Computed values

Ti at the Σ5 (001) twist grain boundary in fcc Rh, most stable site, one solute atom per 0.72 nm² / DFT (r2SCAN) / shortest Ti-Rh distance from the solute: 2.60 Å / Bader charge of the Ti solute: 1.56 e / Voronoi volume of the Ti solute: 13.6 Å³
Ti substituting for Al at the Σ5 (310)[001] symmetric tilt grain boundary in CsCl-type RhAl, most stable site, one solute atom per 0.84 nm² / DFT (r2SCAN) / shortest Ti-Rh distance from the solute: 2.47 Å / shortest Ti-Al distance from the solute: 2.96 Å / Voronoi volume of the Ti solute: 14.6 Å³